Simulation summary

According to DFT (r2SCAN), the (110) LiNbIr8 surface (Cm, #8) has a surface energy of 2.44 J m-2.
According to DFT (r2SCAN), the (11-1) CoPtP4 surface (P2_1/c, #14) (non-spin-polarized) has a surface energy of 1.43 J m-2.
At the DFT (LDA) level, the (101) Mg5In2Ga surface (I4/mcm, #140) shows a surface energy of 0.68 J m-2.
According to r2SCAN+rVV10, the (112) surface of NaInGeSe4 (I-4) has a surface energy of 0.50 J m-2.
At the DFT (r2SCAN) level, the (11-20) HgCdTe2 surface (P3m1, #156) shows a surface energy of 0.17 J m-2.
According to DFT (r2SCAN), the (310) Dy3PbC surface (Pm-3m, #221) has a surface energy of 1.30 J m-2.
According to DFT (r2SCAN), the (10-17) AgInS2 surface (R-3m, #166) (remark: perhaps lowered by a distortion) has a surface energy of 0.42 J m-2.
According to DFT (r2SCAN), the (20-1) B4C surface (Cm, #8) (remark: may be polar) has a surface energy of 2.90 J m-2.
According to r2SCAN+rVV10, the (01-18) BS surface (R3m, #160) (remark: may be polar) has a surface energy of 1.01 J m-2.
According to DFT (r2SCAN), the (10-12) PbLaY3Ge3O13 surface (P6_3, #173) (remark: may be polar) has a surface energy of 1.06 J m-2.
According to r2SCAN+U, the (001) Ni2Ge3O8 surface (C2/m, #12) has a surface energy of 0.56 J m-2.
According to DFT (r2SCAN), the (112) surface of BaSrHgSn (P4/nmm) has a surface energy of 0.55 J m-2.